Task: estimate the evGW@r2SCAN result for InAl3P2Sb2 (Cmm2).
Answer: calculated minimum vertical band gap 1.245 eV

Q: What does PBEsol+DMFT give for PdCl4 (I41md)?
A: The calculated band gap is 0.36 eV.

Task: estimate the rVV10 result for VHfS₄ (P6̄m2).
Answer: magnetization M 0.15 μB per atom

Task: estimate the DFT-r2SCAN result for Mo₄Cu (P1̄).
Answer: D(E) averaged from about 0.4 eV below to about 0.4 eV above E_F 0.829 states/eV per atom and highest Gamma-point phonon wavenumber of the calculated cell 239.8 cm-1

Task: estimate the DFT-PBEsol result for Sc4Ag4Al3In (Imm2) (remark: doubtful: it relaxed to a cell whose proportions differ from the given one's by over 8%).
Answer: atomic volume 18.8 Å3/atom

Q: What does DFT (LDA) give for Mg₃CdTe₄ (P4̄m2)?
A: The atomic volume is 33.0 Å3/atom.

Task: estimate the DFT-PBEsol result for InGa₆P₇ (R3m) (+1% isotropic strain within the (0001) plane).
Answer: atomic volume 21.2 Å3/atom

Task: estimate the DFT-PBEsol result for Co₂TiSi₂ (I4/mmm).
Answer: ρ_0λ within the basal plane 14.57 10⁻¹⁶ Ω m², product of resistivity and electron mean free path along the c direction 7.374 10⁻¹⁶ Ω m², Poisson's ratio from the Hill-averaged bulk and shear moduli 0.286, longitudinal acoustic velocity (polycrystalline average) 7.431 km s⁻¹, aggregate shear-wave velocity V_S 4.069 km s⁻¹ and Θ_D (elastic) 582.6 K